Calculated properties

a-SiO2-Al2O3-Ta2O5 (molar ratio 82.4:11.8:5.9) / r²SCAN (remark: a learned potential made the glass) / energy of formation per atom: -2.940 eV atom⁻¹
a-Si0.86Ta0.14O1.45N0.41 / r²SCAN (remark: a learned potential made the glass) / energy of formation per atom: -2.405 eV atom⁻¹
a-SiO2-Al2O3 (molar ratio 94.2:5.8) / r²SCAN (remark: a learned potential made the glass) / energy of formation per atom: -2.918 eV atom⁻¹
amorphous Al50Ta30Si20 oxide / r²SCAN (remark: a learned potential made the glass) / energy of formation per atom: -3.015 eV atom⁻¹
a-Al2O3-Sc2O3-SiO2 (molar ratio 38.2:24.4:37.4) / r²SCAN (remark: a learned potential made the glass) / energy of formation per atom: -3.235 eV atom⁻¹
a-Se41.3Te28.7As25Sb5 / r2SCAN+D3 (remark: a learned potential made the glass) / energy of formation per atom: 0.010 eV atom⁻¹
a-SiO2-La2O3-Al2O3 (molar ratio 78.8:17.6:3.6) / r²SCAN (remark: a learned potential made the glass) / energy of formation per atom: -3.174 eV atom⁻¹
a-La2O3-SiO2-TiO2 (molar ratio 32.5:59.6:7.9) / r²SCAN (remark: a learned potential made the glass) / energy of formation per atom: -3.370 eV atom⁻¹
a-SiO2-Al2O3-SrO (molar ratio 74.4:16.3:9.3) / r²SCAN (remark: a learned potential made the glass) / energy of formation per atom: -3.003 eV atom⁻¹
amorphous Si20.1Al18.6O47.8N13.5 / r²SCAN (remark: a learned potential made the glass) / energy of formation per atom: -2.521 eV atom⁻¹
a-Te69.6Ga15Se10.4As5 / r2SCAN+D3 (remark: a learned potential made the glass) / energy of formation per atom: -0.077 eV atom⁻¹
a-Se71Si16Ge13 / r2SCAN+D3 (remark: a learned potential made the glass) / energy of formation per atom: -0.257 eV atom⁻¹
amorphous Sb24Te76 / r2SCAN+D3 (remark: a learned potential made the glass) / energy of formation per atom: 0.035 eV atom⁻¹
a-S73Si18Ge9 / r2SCAN+D3 (remark: a learned potential made the glass) / energy of formation per atom: -0.421 eV atom⁻¹
a-Ge20Te80 / r2SCAN+D3 (remark: a learned potential made the glass) / energy of formation per atom: 0.071 eV atom⁻¹
a-SiO2-MgO-La2O3-Al2O3 (molar ratio 46.7:33.5:10.2:9.6) / r²SCAN (remark: a learned potential made the glass) / energy of formation per atom: -3.118 eV atom⁻¹
a-SiO2-Al2O3 (molar ratio 88.3:11.7) / r²SCAN (remark: a learned potential made the glass) / energy of formation per atom: -2.928 eV atom⁻¹
a-Se37Te37Ge26 / r2SCAN+D3 (remark: a learned potential made the glass) / energy of formation per atom: -0.057 eV atom⁻¹
a-Si0.56Y0.44O1.14N0.42 / r²SCAN (remark: a learned potential made the glass) / energy of formation per atom: -2.768 eV atom⁻¹
a-Se68Ge24Sb8 / r2SCAN+D3 (remark: a learned potential made the glass) / energy of formation per atom: -0.171 eV atom⁻¹
a-Si0.36Mg0.34Y0.22Ti0.08O0.93N0.42 / r²SCAN (remark: a learned potential made the glass) / energy of formation per atom: -2.537 eV atom⁻¹
amorphous Si45La36Ta19 oxide / r²SCAN (remark: a learned potential made the glass) / energy of formation per atom: -3.237 eV atom⁻¹
amorphous Ge34Si14Sb9Se43 / r2SCAN+D3 (remark: a learned potential made the glass) / energy of formation per atom: -0.116 eV atom⁻¹
amorphous Mg35Al31Si18Y16 oxide / r²SCAN (remark: a learned potential made the glass) / energy of formation per atom: -3.129 eV atom⁻¹